We ran ωB97M-V/SMD//B3LYP-D4 with no outer waters on the triply charged cation [Cr(NH₃)₄(H₂O)₂]³⁺ in water (octahedral coordination, spin quartet) and found that its lowest Wiberg bond order from Cr to ammonia is 0.38, its highest Wiberg bond order from Cr to ammonia is 0.43 and its Cr–OH2 Wiberg bond index is 0.30.